First-principles data

| Crystal | Case | Theory | Remark | Result |
|---|---|---|---|---|
| bare Mo(110) slab | reaction MoO2Cl2 → MoO2Cl2* (between the inhibitors) at a full inhibitor layer of pivalic acid (bound by tBuCOOH → C5H9O* + O* + ½ H2; 2.6 per nm²), 1.54 nm² cell | optB88-vdW//r2SCAN+rVV10 | not checked against measurements; the inhibitors move aside, over an unknown barrier; the top may be a constrained point on the way into the layer | transition-state energy (relative to the separated reactants) -0.14 eV; activation barrier (from the adsorbed state) 0.39 eV |
| a-SiO2 with an OH site density of 4.1 sites/nm² | reaction O-H* + ZnEt2 → O-ZnEt* + C2H6 (ZnEt2 = diethylzinc) at a full inhibitor layer of (dimethylamino)trimethylsilane (bound by SiMe3(NMe2) + H* → SiC3H9* + C2H7N; 2.8 per nm²), less one molecule per cell,, 1.45 nm² cell | HSE06-D3(BJ)//r2SCAN+rVV10 | not checked against measurements; one patch of a glass that a learned potential made; the slab has a lower form | transition-state energy (relative to the separated reactants) 0.20 eV; activation barrier (from the adsorbed state) 0.98 eV; reaction energy (from the separated reactants to the adsorbed products) -1.64 eV; reaction energy (from the separated reactants to the separated products) -1.31 eV |
| bare a-HfO2 | reaction MoCl5 → MoCl4* + Cl* at a full inhibitor layer of butanethiol (bound by BuSH → C4H9S* + H*; 0.8 per nm²), 1.19 nm² cell | HSE06-D3(BJ)//r2SCAN+rVV10 | not checked against measurements; from a constrained structure, not a true saddle; its electronic state is in doubt; one patch of a glass that a learned potential made | transition-state energy (relative to the separated reactants) -2.67 eV; activation barrier (from the adsorbed state) 0.27 eV |
| bare Ru(0001) slab | reaction HfCp(NMe2)3 → C11H22HfN3* + H* (by C-H scission; HfCp(NMe2)3 = (cyclopentadienyl)tris(dimethylamido)hafnium) at a full inhibitor layer of aniline (bound by aniline → C6H6N* + ½ H2; 1.9 per nm²), less one molecule per cell,, 1.57 nm² cell | r2SCAN+rVV10 | not checked against measurements | transition-state energy (relative to the separated reactants) -2.09 eV; activation barrier (from the adsorbed state) 0.47 eV; shift of the transition-state energy by the inhibitor (inhibited less uninhibited surface, each at its best site) 0.96 eV; reaction energy (from the separated reactants to the adsorbed products) -3.21 eV |